First-principles data

germanium/Si0.40625Ge0.59375 heterojunction, (110) orientation, at the in-plane lattice constant of Si by HSE06+SOC -> electron barrier from the first layer into the second -0.00749 eV, hole barrier from the first layer into the second 0.450 eV, computed first layer's gap 0.173 eV, computed second layer's gap 0.616 eV
Zn0.3125Cd0.6875Se/Hg0.1875Cd0.4375Mg0.375S0.9375Se0.0625 heterojunction, (001) orientation, at the in-plane lattice constant of InP by HSE06+SOC -> electron barrier from the first layer into the second 0.0845 eV, hole barrier from the first layer into the second 0.627 eV, computed first layer's gap 1.56 eV, computed second layer's gap 2.27 eV
gallium antimonide/In0.625Ga0.375As heterojunction, (001) orientation, at the in-plane lattice constant of GaSb by HSE06+SOC -> electron barrier from the first layer into the second -0.842 eV, hole barrier from the first layer into the second 0.421 eV, computed first layer's gap 0.589 eV, computed second layer's gap 0.168 eV
β-In0.25Ga1.75O3/β-Al0.25In0.25Ga1.5O3 heterojunction, (010) orientation, at the in-plane lattice constant of β-Ga2O3 by a dielectric-dependent hybrid+SOC -> electron barrier from the first layer into the second 0.217 eV, computed first layer's gap 4.85 eV, computed second layer's gap 5.02 eV